According to r²SCAN, Mo2CoNiPt3 (space group Cm) has an average volume per atom of 14.1 Å^3/atom.
According to r2SCAN+rVV10, Ni4P3 (space group P4/mmm) (non-spin-polarized) has a crystal density of 5.68 g/cc, an E_coh of 4.78 eV/atom and a total density of states (TDOS) at EF of 0.628 per eV per atom.
At the r2SCAN+rVV10 level, ScPS4 (space group P-1) (no spin) shows a ΔHf of -1.08 eV/atom.
According to r2SCANh, LiFeSe2 (space group P3m1) has a ΔHf of -0.76 eV/atom.
At the r2SCAN+rVV10 level, Ru2P2S (space group Cmc21) shows a magnetic moment per atom of 0.00 μB per atom.
At the r2SCAN+rVV10 level, Ba2Sr4PbSnO2 (space group Cmmm) shows a computed bandgap of 0.00 eV.
According to r²SCAN, SrSiB2O6 (space group P212121) has an average volume per atom of 11.0 Å^3/atom.
According to r2SCAN+U, the (1 0 0) face of γ-dinickel orthosilicate has a surface energy σ of 1.62 J m⁻².
At the G₀W₀@HSE06 level, ZnInMoO4 (space group Imma) (start: HSE06) shows a bandgap from single-shot GW on top of HSE06 of 2.23 eV, a smallest same-spin direct gap from G0W0 on top of HSE06 of 2.46 eV, an energy separation between spin-up and spin-down conduction band minima from one-shot GW on HSE06 of 0.00 eV and an exchange splitting of the valence band maximum from G0W0 on top of HSE06 of 0.00 eV.
According to r²SCAN, NiPd7 (space group Fm-3m) has an average volume per atom of 14.5 Å^3/atom.
According to HSE, keutschite (AgCu2AsS4) has a magnetic moment per atom of 0.00 μB per atom.
At the GGA-PBEsol level, NiBe3O (space group P-4m2) shows a ΔHf of -1.29 eV/atom.
At the PET-MAD, by classical dynamics level, Be19SiO2N10 (space group P63/mmc) (element: Be, temperature: 1200, vacancies: 2) shows a log₁₀ of the beryllium self-diffusion coefficient (or its upper limit) from molecular dynamics with a universal machine-learning potential at 1200 K with 2% of Be sites vacant of -6.92 cm²/s and an activation energy for Be diffusion with 2% Be vacancies from MD with a universal potential of 0.94 eV.
According to r²SCAN, Ca4Cu3S5 (space group P63/mmc) has an average volume per atom of 19.9 Å^3/atom.
According to r²SCAN, BaMnIrO6 (space group P-31c) has a computed minimum direct band gap of 0.70 eV.
At the r2SCAN+rVV10 level, Ti2VSiP5 (space group Pnma) shows a ΔHf of -0.80 eV/atom.
According to r2SCAN+U, Zn2Ti2O5 (space group C2/m) has a crystal density of 4.73 g/cc, a formation energy ΔEcp relative to the most competing phases of 53 meV atom⁻¹ and a total density of states (TDOS) at EF of 0.04 per eV per atom.
According to r²SCAN, HfAl4GeSb (space group P4/nmm) has a crystal density of 5.86 g/cc, a formation energy ΔEcp relative to the most competing phases of 199 meV atom⁻¹, an E_coh of 4.01 eV/atom and a total density of states (TDOS) at EF of 0.29 per eV per atom.
At the r²SCAN level, TiFeGe (space group Pnma) shows a shear modulus of elasticity of 79 GPa and a Young's modulus of 199 GPa.
According to r²SCAN, the (1 0 0) face of LiBe4H5(BH4)4 (space group P-4) has a surface energy σ of 0.31 J m⁻².
At the r2SCAN+U+rVV10 level, FeTiSnO6 (space group P2/m) shows a ΔHf of -2.17 eV/atom.
At the r²SCAN level, SrSc2IrO6 (space group P21/c) shows an average volume per atom of 12.6 Å^3/atom.
According to r2SCAN+D4, CsV3TeSe2 (space group P21/m) has a bulk modulus B of 25 GPa.
At the r2SCAN+rVV10 level, ZrZnBi2 (space group Cmc21) shows a magnetic moment per atom of 0.00 μB per atom.